DFT results

| Crystal | Symmetry | System | Theory | Result |
|---|---|---|---|---|
| GaAs doped to 10^19.21 cm⁻³ with zinc, grown at 950 °C in 10^−1 bar of hydrogen with the anion chemical potential a fraction 0.45 of the way from the anion-poor to the anion-rich limit, and subsequently annealed at 550 °C | - | - | r2SCAN | log10 of the free hole concentration p in cm⁻³ 19.21; acceptor ionization energy 0.0222 eV; log₁₀ of the concentration of compensating charges in cm⁻³ 13.23; chemical-potential supersaturation -0.827 eV |
| BaAuGa | P213 | (110) surface | DFT (r2SCAN) | specific surface energy 0.73 J/m^2 |